First-principles data

compound & symmetry & system & theory & remark & result \\
\hline
cyclo[CH$_2$CH$_2$CHCHCH$_2$CHCHCH]* + * → cyclo[CCHCH$_2$CH$_2$CHCHCH$_2$CH]* + H* over Pt(111) & - & - & harmonic transition-state theory on optB88-vdW//rev-vdW-DF2 & the same calculation in rev-vdW-DF2 missed its lab check on barriers & base-10 logarithm of the forward reaction rate constant in s⁻¹ at 200 °C 6.3; base-10 logarithm of the forward reaction rate constant in s⁻¹ at 300 °C 7.5; base-10 logarithm of the forward reaction rate constant in s⁻¹ at 400 °C 8.4; log10 of the reverse rate coefficient in s⁻¹ per surface site at 300 °C, for unit coverages of the reacting species 7.5 \\
β-Ga$_2$O$_3$ & C2/m & O-site vacancy neighboring substitutional Be on the Ga site, Ga site with 4 O neighbours at a mean 1.84 Å and O site with 3 Ga neighbours at a mean 1.91 Å, magnetic moment 1 μ_B at q = 0 and 0 μ_B at q = -1, metastable configuration at q = -1 & HISS & one charge is never the lowest (negative U); the host also self-traps holes; such values missed their lab check & photoluminescence linewidth at 0 K for recombination of a valence-band hole with the defect in charge state -1 0.57 eV \\
gas-phase conversion of BCl$_2$NH$_2$ to BCl(NH$_2$)$_2$ via protonolysis by NH$_3$ with release of HCl & - & - & ωB97X-D3(BJ) & - & activation entropy at 298 K and 1 bar relative to the separated reactants on the singlet surface -142.2 J/(mol K); zero-point vibrational energy contribution to the enthalpy of activation from separated reactants along the singlet path 6.3 kJ mol⁻¹ \\
α-cristobalite SiO$_2$(101) with 4.9 NH$_2$ per nm² & - & etch step (*O)3Si(NH2) + HF(g) → (*O)2SiF(NH2) + *OH (HF breaking the Si-O back bond, with a neighbouring group of the surface as the proton's relay), in-plane cell area of 1.63 nm² & RPBE//r2SCAN+rVV10 & r2SCAN+rVV10 missed its lab check on barriers; the surface is metastable, as it has a lower form & E$_{act}$ (adsorbed reactants → TS) 1.56 eV; transition-state energy relative to the separated reactants 1.13 eV; E$_a$,rev 1.00 eV \\